At the HSE06 on r²SCAN+rVV10 geometries level, a (001) superlattice of rock-salt SrO and BaO (3 and 1 cation planes in turn, stress-free) (remark: not checked against measurements) shows an energy relative to 0.75 rock-salt SrO + 0.25 rock-salt BaO of 58.9 meV per formula unit.